DFT results

formula	symmetry	case	method	remark	electron affinity [eV]
TlHfSe<sub>2</sub>Cl	P2<sub>1</sub>/m	(100) face, slab thickness = 8.2 Å	WC	-	3.9
Ba<sub>2</sub>Se<sub>3</sub>	P-1	(010) face, slab thickness = 19.6 Å	HISS	-	1.5
InPS<sub>2</sub>Se<sub>2</sub>	C2	(100) face, slab thickness = 8.8 Å	HSE12s	-	4.1
KSrRhH<sub>6</sub>	F-43m	(110) face, slab thickness = 10.8 Å	DFT-HSE06	-	1.7
CaHOAt	C2/m	(010) face, slab thickness = 10.4 Å	DFT-r2SCAN	-	2.0
SnPtO<sub>4</sub>	-	neutral tin-site vacancy in a sheet, 36-atom supercell	DFT-PBEsol	doubtful	7.3
RbLiSnF<sub>6</sub>	P312	(11-20) face, slab thickness = 8.1 Å	DFT-PBEsol	-	4.5
MgSnN<sub>2</sub>	-	(100)-oriented slab, ~9 Å slab cut parallel to {10-10} of the hexagonal parent structure, with Ge occupying the outermost Sn sites	DFT-r2SCAN	-	4.0